First-principles data

[PET-OMat-S (machine-learned potential)] orthorhombic ordered In0.6Al0.4As0.4Sb0.6(100) (space group Imm2), thickness t = 6.7 Å: specific surface energy = 0.46 J m⁻²
[MACE-MPA-0 (machine-learned potential)] orthorhombic Sn8CdAu(010) (space group C222), thickness t = 17.7 Å: specific surface energy = 0.37 J m⁻²